Simulation summary

Crystal; Symmetry; System; Functional; Remark; Result
α-quartz SiO2(0001) with 9.7 F per nm²; -; "etch step (*O)SiF3 + Cl2(g) → *OCl + SiClF3(g) (Cl2 breaking the last Si-O back bond; once the site has reacted with 1 HF), 1.44 nm² cell"; HSE06-D3(BJ)//r2SCAN+rVV10; not checked against measurements; "adsorption energy of the unreacted molecule (negative = exothermic) -0.22 eV; reaction energy at infinite separation of both reactants and products 1.50 eV; E(adsorbed products) − E(separated reactants) 1.30 eV; E_des of the gaseous product 0.19 eV"
4H-SiC(000-1), with one H on each top C atom, after replacing 6.1 H per nm² by Cl; -; removal of one surface atom as SiCl4(g), 0.98 nm² cell; HSE06//r2SCAN+rVV10; "not checked against measurements; an upper bound; on the hexagonally stacked one of this polytype's two terraces"; ΔE_rem (minimum over sites found, any ligands supplied by the surface) 2.89 eV
near-interface Ge dangling-bond defect backed by one Ge and two Si at SiO₂ on relaxed Si₀.₅Ge₀.₅(001); -; 0.5 Å into the Si0.5Ge0.5 from interface 2, total charge 0, reaction: Ge-H + HF → Ge-F + H2; HISS; "one path at one site in one model; not checked against measurements"; "ΔEIS relative to a lone neutral passivated DB and HF gas 0.12 eV; E(TS) w.r.t. isolated passivated site (q = 0) + gas-phase HF 1.82 eV; ΔE of reaction, isolated reactants to isolated products -0.09 eV"
P-for-Al substitution at the Σ5 (210)[001] symmetric tilt grain boundary in NiAl of CsCl type; -; solute swapped for an Al atom 1.9 Å from the plane of the boundary, one per 0.73 nm² of boundary area; DFT-r2SCAN; not checked against measurements; segregation energy from substitutional solution in the NiAl bulk (negative when the solute is bound) -0.35 eV
rock salt ZnO with S on 4.17% of the anion sites; -; variable-cell relaxation to zero stress, Zn₄₈O₄₆S₂ supercell; r2SCAN+rVV10; this method missed its lab check; energy difference from the wurtzite phase, E − E_wurtzite 194.5 meV per formula unit
gas-phase oxidative addition Mo(EtCp)2 + CH4 → MoH(EtCp)2(CH3); -; -; ωB97X-D3(BJ); -; "Hirshfeld charge of Mo in the first reactant 0.36 e; r(C-H) for the reacting bond of reactant 2 1.10 Å; Mayer bond order of the second reactant's reacting carbon–hydrogen bond 1.00; charge on the carbon centre in the second reactant by Hirshfeld partitioning -0.17 e"
InGaZnO₄ (amorphous, 6.9 surface OH per nm²); -; "Al atom (in AlCl; bonded to Cl, and to 3 O of the surface) of the adsorbed product of the step O-H* + O-AlMeCl* → (O)2AlCl* + CH4 (earlier: AlMe2Cl monomer binds at O-H and loses Me as CH4), adsorption density 0.86 nm⁻²"; HSE06 ΔSCF on r2SCAN+rVV10 geometries; "its lab check passed, but had no case like this; one small patch, and a learned potential made the glass; the surface is metastable, as it has a lower form; its calibration, in a metal, may not carry over; the product may have lower forms"; Al 2p3/2 core-level binding energy (CLBE, from the surface's pre-adsorption vacuum level, aligned to one measured peak) 78.34 eV
the gas-phase protolysis In(CH3)2F + HF → In(CH3)F2 + CH4; -; -; PBE0-D3(BJ)//ωB97X-D3(BJ); the same calculation in ωB97M-V missed its lab check on activation energies; enthalpy of activation at 298 K (singlet pathway, from separated reactants) 24.0 kJ mol⁻¹
monoclinic ZrO2; P21/c; Ga on Zr's site next to La on Zr's site, charge -1, spin 1/2, about C1 symmetry, nucleus: O with 1 O at 2.12 Å and 3 Zr at 2.14 to 2.18 Å, with the most spin; r2SCAN on HSE06 geometries; "this charge is never the stable one; in a test radical the isotropic part was over 25% off the all-electron value"; "isotropic ¹⁷O HFCC -95.0 MHz; anisotropic part b of the ¹⁷O hyperfine interaction (A∥ = a_iso + 2b) -79.3 MHz"
diamond cubic silicon; -; vanadium interstitial next to Au on a lattice site, charge +2, spin 1, about C2v symmetry, nucleus: Si with 3 Si at 2.35 to 2.39 Å, 1 V at 2.45 Å and 1 Au at 2.48 Å, 2.45 Å from the atom with the most spin, mean of 2 alike; PBEsol on HSE06 geometries; -; net unpaired spin inside the atomic Voronoi polyhedron -0.013 electrons
hydroxylated m-HfO₂(1̄11) slab with 2.3 singly coordinated and 2.3 bridge-bonded OH groups per nm² of surface; -; "surface Hf atom (bonded to 6 O, and to Si of the adsorbate; 1.8 Å below the adsorbate-free surface's top heavy atom) beside intact adsorbed SiF2, adsorption density 0.76 nm⁻²"; r2SCAN on r2SCAN+rVV10 geometries; -; "net Bader charge of the hafnium atom in the ground state 2.57 e; Bader charge on Hf in the core-hole state, including the charge of the hole 2.62 e"
amorphous indium gallium zinc oxide with an atomic ratio of In:Ga:Zn = 5:1:6; -; "O atom (bonded to 1 Ga and 3 Zn; 3.26 Å from the defect) at interstitial H (charge -1; as a hydroxyl; nearest metals Zn at 2.5 Å, Zn at 2.6 Å, Ga at 2.7 Å, In at 2.7 Å and In at 2.8 Å)"; HSE06 on r2SCAN geometries; "such values missed their lab check; a learned potential made the glass; it may ionize in a larger cell; metals trap two of the electrons, and in HSE06 such forms are almost never as stable as charge +1; includes a lasting rearrangement of the glass"; electric quadrupole coupling constant C_Q of the O-17 nucleus -3.63 MHz
Co in place of one Ru atom 3.0 Å below the Ru(10-10) surface; -; -; RPBE on rescaled rev-vdW-DF2 geometries; "the same calculation in rev-vdW-DF2 missed its lab check on pure metals; its moment differs between functionals, so its structure may too; a lower magnetic state may have been missed; reference state: its moment differs between functionals, so its structure may too; reference state: a lower magnetic state may have been missed"; segregation energy ΔE_seg referenced to a like site 4.6 Å beneath the surface (negative values favour this site) 0.08 eV
an extra Y atom in silicon-rich hydrogenated amorphous silicon nitride (SiN:H) with 13% H; -; mean over cells' lowest sites; r2SCAN+rVV10 on r2SCAN geometries; "not checked against measurements; the glass is a bond-switching model; a charge between them is left out, as it didn't stay on the guest"; (+3/+1) thermodynamic transition level above the valence band edge 0.04 eV
amorphous In-Ga-O with In:Ga = 3:1; -; In atom (bonded to 6 O at 2.07 to 2.49 Å), defect-free, melt-quenched sample 8; r2SCAN with semicore states; "such values missed their lab check, which had only other elements; a learned potential made the glass; the sign means little, as η is near 1"; ¹¹⁵In NMR quadrupolar coupling parameter C_Q -246 MHz
amorphous indium gallium zinc oxide with an atomic ratio of In:Ga:Zn = 1:2:1; -; "O atom (bonded to 2 In, 1 Ga and 1 Zn; to 1 In, 1 Ga and 1 Zn without the defect; 3.95 Å from the defect) at an O vacancy (charge +2; the missing O was bonded to 1 In, 1 Ga and 1 Zn; nearest metals Ga at 1.9 Å, Zn at 2.1 Å, In at 3.0 Å, In at 3.1 Å and In at 3.4 Å)"; DFT-r2SCAN; "not checked against measurements; a learned potential made the glass; the structure isn't a minimum in HSE06; includes a lasting rearrangement of the glass; without the cell's charged background, about 0.2 eV higher per unit of positive charge; with the core hole its sign may differ"; "initial-state ΔBE(O 1s) vs. the O mean in the defect-free film 0.45 eV; ΔEB(O 1s, initial state) with respect to the same site in the defect-free cell 0.81 eV"
pristine (111) facet of Al; -; ordered monolayer of the thiol C6HF5S (R-SH → RS* + ½ H2, R = pentafluorophenyl), packing density 3.63 molecules/nm², 2 per supercell; rev-vdW-DF2; not checked against measurements; work function of the unfunctionalized surface 4.27 eV
monoclinic HfO₂ (P21/c) alloyed with Y and V at 6.25% and 6.25% of the metal sites, respectively; -; fully relaxed, single Hf₂₈Y₂V₂O₆₄ SQS; HSE06 on r2SCAN+rVV10 geometries; not checked against measurements; energy relative to the polar orthorhombic Pca2_1 phase -59.3 meV per formula unit
antiparallel CdI₂-type bilayer of ZnCl₂ shearing from AbC AcB into AbC BaC stacking; -; stacking notation starts at the bottom, capitals mark anions; r2SCAN+rVV10; -; lattice parameter fixed to that of the isolated monolayer 3.526 Å
one Cl atom on free-standing graphene with a divacancy whose 4 rim atoms are replaced by N; -; -; RPBE-D3(0) on r2SCAN+rVV10 geometries; "barely checked against measurements; a lower site may be missing"; "Eb (most stable site, vs. free atom, positive when bound) 0.81 eV; energy relative to ½ Cl₂, at its deepest site 0.49 eV; deepest-site energy with respect to the adsorbed atom on the undefected layer 0.18 eV"
fully NH-covered TiN(111), with NH on the N sites that continue the bulk lattice; -; "Mg atom (in C5H5Mg; bonded to 5 C, and to 3 N of the surface) of the adsorbed product of the step N-H* + MgCp2 → N-Mg(C5H5)* + CpH, adsorption density 1.08 nm⁻²"; RPBE ΔSCF on r2SCAN+rVV10 geometries; "its lab check passed, but had no case like this; an idealized termination; its calibration, in a metal, may not carry over; the product may have lower forms"; EB(Mg 2p3/2) (EF = 0, calibrated to one experimental line) 50.39 eV
V_O near the amorphous-Al₂O₃/ZnO(112̄0) interface; -; 4.2 Å deep in the a-Al₂O₃ layer measured from interface 2, bonded to 3 Al; DFT-HSE06; "one site in one model; one charge is only metastable; not converged with the cell's size; a lower structure may be missing; this method missed its lab check; includes rebonding"; configuration coordinate displacement ΔQ for the +2/0 transition 18.7 amu^½ Å
the reaction (CH3)2NNH2* → CH3N(CH2)NH2* + H* on Ir(111) precovered with 7.8 NH per nm²; -; 1.03 nm² cell; harmonic transition-state theory on rev-vdW-DF2; "this method missed its lab check on clean surfaces' barriers; the layer has a lower arrangement that the search missed; may be too fast, as any rise to the separated fragments isn't counted"; "log10 of the forward rate coefficient in s⁻¹ at 200 °C -1.2; log10 of the forward rate coefficient in s⁻¹ at 300 °C 1.2; log10 of the forward rate coefficient in s⁻¹ at 400 °C 2.9; log10 γ (reaction probability per gas-phase collision with the surface, no blocking by the layer, 300 °C) -9.0"
Re; P63/mmc; free-standing 1.25 nm diameter [2-1-10] nanowire, 23 atoms per repeat; PBEsol on rescaled r2SCAN geometries; -; electronic density of states at the Fermi energy, N(EF) 0.926 states/(eV atom)
germanium; #227; brittle cleavage parallel to the (111) crystallographic plane, cleaved between atomic layers spaced 2.46 Å apart; DFT-r2SCAN; on a k-mesh that may miss the band edges; "calculated bandgap at a rigid opening displacement of 1.4 Å 0.00 eV; calculated bandgap at a rigid opening displacement of 1.9 Å 0.00 eV; calculated bandgap at a rigid opening displacement of 2.6 Å 0.00 eV; calculated bandgap at a rigid opening displacement of 3.6 Å 0.00 eV"
single interstitial Sb atom in a-La₂O₃; -; energetically preferred site of each cell, arithmetic mean over cells; r2SCAN+rVV10 on r2SCAN geometries; "not checked against measurements; a learned potential made the glass"; (+3/-1) thermodynamic transition level above the valence band edge 2.23 eV
single interstitial Co atom in a-TeO₂; -; charge state q = -1, electron chemical potential at midgap, average over the cells' most stable sites; PBEsol on r2SCAN geometries; "not checked against measurements; a learned potential made the glass; charge or spin leaves the guest in some cells"; "insertion energy relative to bulk Co 1.75 eV; incorporation energy relative to an isolated Co atom -4.07 eV"
second transition state for Hf–O bond cleavage by aqueous F⁻ in the HfO₂ cluster model Hf(OH)₃-OHf(OH)₃; -; "2 further explicit waters, etchant at 1 mol/L, a path on which the metal first binds the new group; at this point: H transfer"; B3LYP-D4/C-PCM; -; "Hf–O distance to the leaving group 2.237 Å; magnitude of the imaginary wavenumber 1208 1/cm"
zinc-blende GeSi; F-43m; W on Ge's site, ordered model, charge -2, no free-carrier scattering, 1e20 defects/cm³; r2SCAN + T-matrix and Boltzmann transport; "this method missed its lab check on dopants that give free carriers; the real, disordered material conducts heat much less well"; "average inverse relaxation time for phonon-defect scattering at 0.5 THz 0.042 ns⁻¹; average inverse relaxation time for phonon-defect scattering at 1 THz 0.78 ns⁻¹; average inverse relaxation time for phonon-defect scattering at 1.5 THz 5.8 ns⁻¹; average inverse relaxation time for phonon-defect scattering at 2 THz 56 ns⁻¹; average inverse relaxation time for phonon-defect scattering at 3 THz 120 ns⁻¹; average inverse relaxation time for phonon-defect scattering at 4 THz 66 ns⁻¹"
gaseous PMe2(SMe); -; name: (methanethiolato)dimethylphosphine; G0W0@ωB97X-D3(BJ)//ωB97X-D3(BJ); -; "binding energy of occupied level 7 counted down from the HOMO, degenerate levels counted once 14.8 eV; binding energy of occupied level 8 counted down from the HOMO, degenerate levels counted once 15.1 eV; binding energy of occupied level 9 counted down from the HOMO, degenerate levels counted once 17.4 eV"
β-Si₃N₄(0001) with 6.0 NH₂/nm² and 6.0 NH/nm²; -; "band of the rock of CH3 bonded to C (mixed with the rock of CH2 bonded to C and N; the lower in wavenumber of 2 such; 2 modes per cell) at the reacting site after the step N-H* + Hf(NEtMe)4 → N-Hf(NEtMe)3* + HNEtMe, A_cell = 1.5 nm²"; rev-vdW-DF2; "such values missed their lab check in r2SCAN+rVV10; the product may have lower forms"; intensity-weighted band center in the harmonic approximation 771 1/cm
*MoCl₅ → *MoCl₄ + *Cl on Mo(321) predosed with silicon to 5.4 atoms nm⁻²; -; lateral cell area: 1.11 nm²; rev-vdW-DF2; -; "d(Mo–Cl) at the transition state for the bond being cleaved 2.91 Å; abs(ν_imag) at the TS, rigid slab 28 1/cm; net Bader charge of the adsorbate at the transition state -1.60 e; ZPVE correction to the forward barrier height -0.01 eV"